{"formula": "BaK3I4", "sg": "#194", "xc": "r2SCAN+rVV10", "magnetisation [T]": 0.034}
{"formula": "YZr4Ru5", "sg": "P4/mmm", "xc": "r²SCAN", "shear modulus [GPa]": 81.2, "Young's modulus [GPa]": 210, "Poisson ratio": 0.30, "density [g/cm³]": 8.95, "hydrostatic bulk modulus [GPa]": 171, "universal anisotropy index": 0.49}